First-principles data

FeCo, (110)-oriented film, thickness ≈ 10 Å, Mn substituted for the outermost Co by r²SCAN -> net spin moment 2.70 μB per atom
1T-CrTe2 (space group P-3m1), sheet, 3 layers by rev-vdW-DF2 -> net spin moment 0.81 μB per atom
MnFeTe2 (space group P-3m1), (10-10) surface, 3.5 Å film by LDA -> net spin moment 1.39 μB per atom
alpha-Sr2VO4 (space group I4/mmm), (001) surface, 6.3 Å film by r²SCAN -> net spin moment 0.14 μB per atom
TiAg3 (space group Pm-3m, No. 221), (111) slab, 7.1 Å thick film by LDA (VWN) -> net spin moment 0.42 μB per atom
Fe4Co (space group C2/m, No. 12), (100) slab, 11.4 Å thick film by PBEsol -> net spin moment 2.41 μB per atom
gamma′-AlCo3 by LDA -> net spin moment 0.90 μB per atom
TiAu2 (space group I4/mmm, No. 139) by PBEsol -> net spin moment 0.09 μB per atom